According to r2SCAN on r2SCAN+rVV10 geometries, a surface Hf atom (bonded to 6 O, and to C of the adsorbate; 1.6 Å below the adsorbate-free surface's top heavy atom) beside intact adsorbed AlEt3 on (-111)-oriented monoclinic HfO2 after surface hydroxylation (2.3 × 10¹⁴ terminal and 2.3 × 10¹⁴ bridging OH groups/cm²) (coverage 0.76 per nm²) (remark: a bond of the surface opens) has a Bader charge on Hf in the ground state of 2.63 e and a Q_Bader of Hf (final state, incl. core-hole charge) of 2.72 e.